When WC-type RuB (+1.6% uniaxial strain along [11-20], other dimensions held) is calculated with OFR2, the near-Fermi-level density of states (DOS, window half-width ≈ 0.2 eV) is 0.290 states/eV per atom, the ⟨v_F⟩ is 6.410 10⁵ m/s, the ΔE vs. the undeformed cell is 4.123 meV/atom and the uniaxial stress (+ tensile, − compressive) is 8.200 GPa.

When body-centered cubic P is calculated with r2SCAN+D4, the near-Fermi-level density of states (DOS, window half-width ≈ 0.2 eV) is 0.439 states/eV per atom, the ⟨v_F⟩ is 16.79 10⁵ m/s and the ΔE relative to R3̄m is 829.5 meV/atom.

We ran vdW-DF3-opt1 on AlCo₃MoTi₃ (P6̄m2) and found that its near-Fermi-level density of states (DOS, window half-width ≈ 0.2 eV) is 1.003 states/eV per atom.

When MnB (I4₁/amd) is calculated with HSE06, the near-Fermi-level density of states (DOS, window half-width ≈ 0.2 eV) is 0.312 states/eV per atom, the spin polarisation near the Fermi level is -1.94 % and the max. atomic spin moment m_s is 2.997 μ_B.

When CrTe₂ (Pnnm) (-1% biaxial strain in the (001) plane) is calculated with OFR2 (remark: not the ground state), the near-Fermi-level density of states (DOS, window half-width ≈ 0.2 eV) is 0.469 states/eV per atom and the max. atomic spin moment m_s is 2.529 μ_B.

When Sr4AuHg3 (Pmm2) is calculated with PBEsol (remark: doubtful: it relaxed to a cell whose proportions differ from the given one's by over 8%), the near-Fermi-level density of states (DOS, window half-width ≈ 0.2 eV) is 0.831 states/eV per atom, the G_H is 10.67 GPa, the isotropic Young's modulus in the Voigt–Reuss–Hill (VRH) scheme is 28.78 GPa, the polycrystalline Poisson's ratio ν (Hill average) is 0.349, the aggregate compressional wave velocity V_P is 2.454 km s⁻¹ and the transverse elastic wave velocity in the polycrystal is 1.181 km s⁻¹.

We ran PBEsol on Sc5Ag4Al (P4/mmm) (remark: doubtful: the average over energy may be far from the value at the Fermi level itself, and can even change the other way) and found that its near-Fermi-level density of states (DOS, window half-width ≈ 0.2 eV) is 0.765 states/eV per atom.

When SnAg₂SrSe₄ (I4̄2m) is calculated with LDA, the near-Fermi-level density of states (DOS, window half-width ≈ 0.2 eV) is 0.068 states/eV per atom.